We ran r2SCAN+rVV10 on Y2Si2O7 in non-crystalline form (over 5 supercells of 110 atoms each) (remark: a learned potential made the glass) and found that its theoretical median gap at Γ with tail states is 4.72 eV.